First-principles data

## K₅IO₆ in C2/m, no. 12
DFT-r2SCAN results
energy to give off O2: 2.91 eV per molecule
mass that the first step gives off as O2: 15.3 %

## barium lanthanum bismuth oxide (Ba₂LaBiO₆) in C2/m, no. 12
r²SCAN+rVV10 results
energy to give off O2: 3.85 eV per molecule
mass that the first step gives off as O2: 2.2 %

## barium scandium iridium oxide (Ba₂ScIrO₆) in Fm-3m, no. 225
DFT-r2SCAN results
energy to give off O2: 4.35 eV per molecule
mass that the first step gives off as O2: 6.6 %

## cesium rubidium chromium oxide (Cs₂RbCrO₄) in Pmmn, no. 59
r²SCAN+U results
remark: the crystal is unstable
energy to give off O2: 6.39 eV per molecule

## lithium neodymium bismuth oxide (LiNd₂BiO₆) in P2₁/c, no. 14
DFT-r2SCAN results
remark: the crystal is unstable
energy to give off O2: 0.83 eV per molecule

## Ba₂LuTaO₆ (barium lutetium tantalate) in Fm-3m, no. 225
DFT-r2SCAN results
energy to give off O2: 11.17 eV per molecule
mass that the first step gives off as O2: 8.3 %

## CaPtO3 in Cmcm
vdW-DF3-opt2 results
energy to give off O2: 2.51 eV per molecule

## AgO in P42/mmc
DFT-r2SCAN results
energy to give off O2: 0.34 eV per molecule
mass that the first step gives off as O2: 6.5 %

## double perovskite LiBa₂IO₆
DFT-r2SCAN results
energy to give off O2: 2.84 eV per molecule
mass that the first step gives off as O2: 12.7 %

## barium strontium iron oxide (BaSr₃Fe₄O₁₁) in Cmmm, no. 65
r²SCAN+U results
remark: the crystal is unstable
energy to give off O2: 1.39 eV per molecule

## radium rhodium oxide (RaRhO₃) in P6₃/mmc, no. 194
DFT-r2SCAN results
energy to give off O2: 3.51 eV per molecule
mass that the first step gives off as O2: 2.1 %

## lanthanum gold oxide (La₃AuO₆) in P2/m, no. 10
DFT-r2SCAN results
energy to give off O2: 2.06 eV per molecule
mass that the first step gives off as O2: 3.4 %